First-principles data

With PBEsol, we obtain for Hf migration by the interstitial mechanism in CaF2 (Fm-3m) (path: the lowest for long-range travel, charge +2) (remark: a rival form or path lies close; the supercell may bias an open shell's anisotropy; not checked against measurements) a strain derivative of the migration barrier for biaxial strain in the (001) plane (tensile positive), minimum over orientations of -150 meV/%, a dE_m/dε for in-plane biaxial strain, (001) plane (ε > 0 in tension, max. over orientations) of -53 meV/%, a min. dE_m/dε over orientations (uniaxial stress ∥ [110], tensile ε > 0) of -93 meV/% and a largest (most positive) strain coefficient of the migration energy among orientations, under uniaxial tension along [110] of 65 meV/%.
Calculations on Ni_i diffusion in wurtzite ZnO (P6_3mc) (path: the lowest for long-range travel within one plane, charge +2) with HSE06 (remark: a rival form or path lies close; the supercell may bias an open shell's anisotropy; not checked against measurements) yield a rate of change of the diffusion barrier with equibiaxial tensile strain in the (001) plane of -44 meV/%, a min. dE_m/dε over orientations (uniaxial stress ∥ [100], tensile ε > 0) of -32 meV/% and a largest (most positive) strain coefficient of the migration energy among orientations, under uniaxial tension along [100] of 10 meV/%.
With HSE06, we obtain for Ni migration by the interstitial mechanism in Si2N2O (Cmc21) (path: the lowest for long-range travel along one line, charge +1) (remark: a rival form or path lies close; the supercell may bias an open shell's anisotropy; not checked against measurements) a rate of change of the diffusion barrier with equibiaxial tensile strain in the (001) plane of -50 meV/% and a slope of the hopping barrier versus tensile strain for uniaxial loading along [100] of 9 meV/%.
With PBEsol, we obtain for Co migration by the interstitial mechanism in cubic Sc2O3 (Ia-3) (path: the lowest for long-range travel, charge +1) (remark: the supercell may bias an open shell's anisotropy; not checked against measurements) a strain derivative of the migration barrier for biaxial strain in the (001) plane (tensile positive), minimum over orientations of -75 meV/%, a dE_m/dε for in-plane biaxial strain, (001) plane (ε > 0 in tension, max. over orientations) of -9 meV/%, a min. dE_m/dε over orientations (uniaxial stress ∥ [110], tensile ε > 0) of -61 meV/% and a largest (most positive) strain coefficient of the migration energy among orientations, under uniaxial tension along [110] of 52 meV/%.
Calculations on Co_i diffusion in magnesium oxide (MgO) (Fm-3m) (path: the lowest for long-range travel, charge +1) with PBEsol (remark: a rival form or path lies close; the supercell may bias an open shell's anisotropy; not checked against measurements) yield a strain derivative of the migration barrier for biaxial strain in the (001) plane (tensile positive), minimum over orientations of -201 meV/%, a dE_m/dε for in-plane biaxial strain, (001) plane (ε > 0 in tension, max. over orientations) of 90 meV/%, a min. dE_m/dε over orientations (uniaxial stress ∥ [110], tensile ε > 0) of -141 meV/% and a largest (most positive) strain coefficient of the migration energy among orientations, under uniaxial tension along [110] of 68 meV/%.